First-principles data

Compound, Space group, System, Theory, Remark, Result
RuCl₂(CO)₂···CH₃CH₂I precursor complex on the gas-phase oxidative-addition pathway to Ru(C₂H₅)Cl₂I(CO)₂, -, singlet spin state, ωB97M-V//ωB97X-D3(BJ), not checked against measurements, "H_rel (298 K, separated reactants as zero) -97.8 kJ mol⁻¹"
Si self-diffusion along the Σ3 (112)[1-10] symmetric tilt grain boundary in diamond-cubic Si, -, charge 0, DD-PBE0, not checked against measurements; not relaxed in its magnetic state, activation energy in the easiest direction minus the bulk value -1.41 eV
Zn at the coincidence interface of Mo(110) with bcc Ta(110), -, "one solute atom per 0.63 nm², matched at 9:8 surface cells, rotated by 19.5°, Ta strained by 1.1% and 1.1%", r²SCAN, "not checked against measurements; an idealized interface, with no sites tried inside the Ta; an atom of the conductor has entered the other material", free-surface segregation energy of a solute from a substitutional site in bulk Mo to the Mo fracture surface (negative if bound) -1.79 eV
the reaction SiClI3* → SiClI2* + I* on Si-terminated HfSi(210) (axes b < c < a), -, -, r2SCAN+rVV10//rev-vdW-DF2, not checked against measurements; an adsorbate has partly split; a pose with a barely broken bond is lower, "energy change of the surface reaction, each species adsorbed on its own -0.79 eV"
amorphous 10:1:1 indium-gallium-zinc oxide, -, "O atom (bonded to 4 In; 3.56 Å from the defect) at interstitial H (charge -1; as a hydroxyl; nearest metals In at 2.4 Å, In at 2.7 Å, In at 2.8 Å, Ga at 2.9 Å and In at 3.4 Å)", r²SCAN, "not checked against measurements; a learned potential made the glass; the structure isn't a minimum in HSE06; it may ionize in a larger cell; metals trap two of the electrons, and in HSE06 such forms are almost never as stable as charge +1; includes a lasting rearrangement of the glass; without the cell's charged background, about 0.2 eV higher per unit of positive charge; with the core hole its sign may differ", "initial-state O 1s binding energy relative to the average for oxygen in the defect-free film -0.75 eV; ΔEB(O 1s, initial state) with respect to the same site in the defect-free cell -0.07 eV"
RhAl, Pm-3m, "Ta migration by the vacancy mechanism, on Al's site, paired with a vacancy of Al", RPBE on r2SCAN geometries, not checked against measurements; may not be converged with the cell's size, solute–vacancy binding energy (positive = attractive) 0.17 eV
AlN(10-10) with one OH on each surface Al atom and one H on each surface N atom, -, "surface O atom (bonded to Al, and to W of the adsorbate; level with the adsorbate-free surface's top heavy atom) beside the adsorbed product of the step O-H* + WF6 → O-WF5* + HF, adsorbed at a surface density of 1.08 × 10¹⁴ per cm²", r2SCAN on r2SCAN+rVV10 geometries, "the surface is metastable, as it has a lower form; the product may have lower forms", O Bader charge (ground state) -1.21 e; Bader charge of O with the core hole (hole charge included) -0.75 e
InP, F-43m, "ordered substitutional alloy with Al occupying 1/8 of the In sites, In₇AlP₈ (F-43m), uncharged cell, stretched in the [111] direction with all other strains free to relax", RPBE, not checked against measurements; earlier instabilities weren't tested, ideal strength in tension (first peak of the true stress vs. strain curve) 9.78 GPa; engineering tensile strain at peak stress 15 %; relative change in theoretical tensile strength σth vs. the pure host 5.2 %